Calculated properties

| compound | case | method | remark | result |
|---|---|---|---|---|
| amorphous indium gallium zinc oxide with an atomic ratio of In:Ga:Zn = 1:3:2 | In atom (bonded to 5 O; 3.51 Å from the defect) at an O vacancy (charge 0; the missing O was bonded to 1 In and 2 Ga; nearest metals Ga at 1.5 Å, Ga at 1.6 Å, In at 2.7 Å, Zn at 3.3 Å and In at 3.5 Å) | LAK on r2SCAN geometries | such values missed their lab check, which had only other elements; a learned potential made the glass | indium-115 quadrupolar coupling C_Q -217 MHz |
| a-SiCN:H with 39 at.% H (modeled as Si$_{36}$N$_{22}$C$_{28}$H$_{54}$) | reaction Si-C + HF → Si-F + H-C of one molecule with one Si-C bond, avg. over 3 typical bond sites | rev-vdW-DF2 on r2SCAN+rVV10 geometries | barely checked against measurements; the glass is a bond-switching model; probably about 0.2 eV too low, to judge by coupled cluster on molecules | E$_{TS}$ (vs. free gas + empty glass) 1.66 eV; energy barrier relative to the most stable pre-reaction complex at the bond 2.12 eV |
| gas-phase dissociative ionization e⁻ + SeH(OiPr) → Se(OiPr) + H⁺ + 2 e⁻ | - | PBE0-D3(BJ)//ωB97X-D3(BJ) | not checked against measurements | 0 K thermochemical threshold energy 16.48 eV |
| amorphous indium gallium zinc oxide with an atomic ratio of In:Ga:Zn = 2:2:1 | O atom (bonded to 2 In and 2 Zn at 1.98 to 2.27 Å), quenched sample no. 4, free of defects | r2SCAN with semicore states | such values missed their lab check; a learned potential made the glass | ¹⁷O quadrupole coupling constant (C_Q) 3.44 MHz |
| otherwise hydrogen-terminated Si(001) 2x1 surface | reaction Si2H5* → SiH* + SiH4(g) (elimination from an adsorbed fragment; the group's SiH3 leaves with one of its own H atoms) at the two atoms of one dimer (Ge-Si2H5 and Ge-H), surface cell area 2.36 nm² | ωB97M-V//r2SCAN+rVV10 with a CCSD(T) cluster correction | not checked against measurements | ΔE$_{rxn}$ (separated products) 2.05 eV; surface reaction energy excluding product desorption 1.91 eV; energy of desorption of the gaseous product 0.14 eV |
| GaN | N-site P, charge state 0, defect concentration 1×10²⁰ cm⁻³, orientational average | r2SCAN + T-matrix and Boltzmann transport | this method missed its lab check | κ$_L$ (300 K, defect mass perturbation only) 232 W/mK; lattice thermal conductivity at 300 K with defect scattering from force-constant changes only 171 W/mK |
| amorphous InGaZnO$_4$ | O atom (bonded to 1 In, 1 Ga and 1 Zn; 3.93 Å from the defect) at an O vacancy holding one H (charge +1; as H on metal; the missing O was bonded to 3 In and 1 Zn; nearest metals Zn at 1.8 Å, In at 2.1 Å, In at 2.4 Å, In at 2.5 Å and Ga at 3.6 Å) | HSE06 on r2SCAN geometries | such values missed their lab check; a learned potential made the glass | ¹⁷O quadrupole coupling constant (C_Q) 4.71 MHz |
| fragmentation of adsorbed W(CH$_2$)(CH$_3$) into W(CH$_3$) and CH$_2$ adspecies on Si-terminated t-WSi$_2$(112) | - | harmonic transition-state theory on optB88-vdW//rev-vdW-DF2 | the same calculation in rev-vdW-DF2 missed its lab check on barriers; the surface itself rearranges | log₁₀(k_−1/s⁻¹), reverse step, per site with θ = 1 for each reacting adsorbate, T = 300 °C 4.2 |